Compound	Symmetry	Case	Method	Remark	Result	measured
SrAl₂Sb₂ (strontium aluminum antimonide)	#166	hole transport	r2SCAN+SOC	The undoped crystal's own electrons and holes change the coefficient by 10 μV/K or more up to 10¹⁸ per cm³ at 300 K, up to 10¹⁹ at 600 K and up to 10¹⁹ at 900 K, and the second set's often at heavier doping and lower temperature too. Those values, of which some even have their sign reversed, hang on the gap, and on giving electrons and holes the same relaxation time. r2SCAN usually makes a gap too narrow. HSE06 gives these bands a gap of 0.29 eV	Seebeck coefficient at 900 K and a carrier concentration of 1e+19 cm⁻³ 0 μV/K	-
β-Rb₂C₂O₄	-	hole transport	HSE06+SOC	The holes are so heavy that they may hop rather than move in bands, which the calculation assumes	Seebeck coefficient at 600 K and a carrier concentration of 1e+18 cm⁻³ 810 μV/K; Seebeck coefficient at 600 K and a carrier concentration of 1e+19 cm⁻³ 612 μV/K; Seebeck coefficient at 600 K and a carrier concentration of 1e+20 cm⁻³ 413 μV/K; Seebeck coefficient at 600 K and a carrier concentration of 1e+21 cm⁻³ 213 μV/K	-
TaPtS5	Cmcm	-	HSE06+SOC	-	undoped Seebeck coefficient at 900 K 3 μV/K	-
Fe-Pd-Al compound Fe₃PdAl₄	#10	-	r2SCAN+SOC	-	magnetocrystalline anisotropy constant 0.073 MJ/m³; magnetocrystalline energy 0.016 meV per magnetic atom	-
Zr-Co compound Zr₂Co	#140	-	r2SCAN+SOC	-	magnetocrystalline anisotropy constant 0.056 MJ/m³; magnetocrystalline energy 0.019 meV per magnetic atom	-
melt-quenched amorphous GaO (atomic ratio Ga:O = 40:60)	-	substitutional Cu impurity at the Ga site	HSE06 hybrid DFT	this method missed its lab check; a learned potential made the glass; only 3 of 6 sites gave a value; often inside a band	σ[ε_vert(-1→-2) − E_VBM] over sites 0.17 eV	-
CaYCo4Ge4	P4/mmm	-	r2SCAN meta-GGA	The state that began with all its spins parallel has lost its moments, and lies 10 meV per spin above this order in r2SCAN, which is far less than parallel spins do in the model. So its spins don't follow the model, and none of these values can be relied on	AFM ordering temperature (TN) 201 K; magnetic transition temperature (MFA) 439 K; TCW -970 K	-
stillwellite-type LaGeBO₅	#144	-	GW (G0W0@r2SCAN)	-	calculated smallest direct gap 7.14 eV; calculated band gap in the presence of spin-orbit coupling 7.13 eV; calculated minimum direct band gap with spin-orbit coupling 7.15 eV	-
Sr₂RuPt₃Ge₄ (strontium ruthenium platinum germanide)	#115	-	r2SCAN meta-GGA	-	absolute value of eQV_zz/h at the ruthenium nucleus 16.3 MHz; highest nuclear quadrupole resonance frequency of ruthenium 4.89 MHz	-
Bi₂Te₃/Sb₂Te₂Se heterobilayer	-	-	r2SCAN+rVV10	unreliable, as it has next to no gap	interfacial dipole step ΔV -0.004 eV	-
Bi₂Ge₃Te₆	#160	hole transport	HSE06+SOC	-	Seebeck coefficient at 300 K and a carrier concentration of 1e+19 cm⁻³ 3 μV/K; Seebeck coefficient at 300 K and a carrier concentration of 1e+21 cm⁻³ 6 μV/K	-
LaAu₂Si (lanthanum gold silicide)	#63	-	r2SCAN meta-GGA	-	EFG Vzz (Au) -12.7 ×10²¹ V/m²; Au-site field-gradient asymmetry parameter 0.51	-
PuCl₂F	#160	-	r2SCAN+rVV10	-	in-plane (ab) electron effective mass 33 mₑ	-
NaNi2AtO6	R3	-	r2SCAN meta-GGA	-	Curie point temperature 203 K; magnetic transition temperature (MFA) 284 K; TCW -307 K; bandwidth of the spin-wave dispersion 86 meV	-
SrLaCuTe₃ (strontium lanthanum copper telluride)	#63	-	r2SCAN+rVV10 and r2SCAN	-	polaron-renormalized hole effective mass 1.1 mₑ	-
Gd₂Si₂O₇	#14	neutral Si monovacancy, lattice site 4e, (x, y, z) = (0.21, 0.58, 0.39), at the Si-rich chemical potential	r2SCAN meta-GGA	-	formation enthalpy 11.80 eV	-
Sr2B2O5	P21/c	holes	r2SCAN+SOC	The holes are so heavy that they may hop rather than move in bands, which the calculation assumes	maximum PF/τ at 900 K 9.8 ×10¹⁰ W/(m K² s)	-
La₂Hf₂O₇ pyrochlore	-	substitutional Nb impurity at the Hf site	r2SCAN with HSE06 band edges	-	number of unpaired electrons in the -1 charge state 0.00	-
Rb4CmF10	P-1	-	r2SCAN shifted to the HSE06 gap	-	refractive index n for 589 nm light polarised at 26° to the c axis 1.38; RI at 589 nm (vibration direction 51° from a) 1.47; index of refraction at 33° to the b-axis for a wavelength of 589 nm 2.01	-
Rh2Ir	P-3m1	193Ir Mössbauer spectrum	r2SCAN meta-GGA	-	Ir Mössbauer ΔEQ 0.65 mm/s; EFG Vzz (Ir) 4.23 ×10²¹ V/m²; Ir-site field-gradient asymmetry parameter 0.00	-
CuAu-I-type Ga₂SbAs	-	Sb monovacancy	DD-RSH-CAM	further charges may be stable	(+/−) level relative to the valence band maximum 0.04 eV; (+/−) level's depth below the conduction band minimum 0.65 eV	-
Y₄N₂S₃	#58	S-on-N antisite defect	r2SCAN with HSE06 band edges	further charges may be stable	(+/0) level relative to the valence band maximum 2.08 eV; (+/0) level's depth below the conduction band minimum 0.05 eV	-
Pb₂VO₂(SeO₃)₂Cl	#4	r2SCAN-optimized structure	G0W0@PBE	-	calculated energy band gap 3.11 eV	Pb2VO2(SeO3)2Cl (monoclinic): band gap = 2.41 eV
Mn-Fe-Pd compound MnFePd₄	#65	-	r2SCAN+SOC	-	Mn orbital magnetic moment (spin quantization axis along c) 0.015 μ_B; Fe orbital magnetic moment (spin quantization axis along c) 0.058 μ_B; orbital moment μL of Mn for spins parallel to the a axis 0.014 μ_B; orbital moment μL of Fe for spins parallel to the a axis 0.054 μ_B	-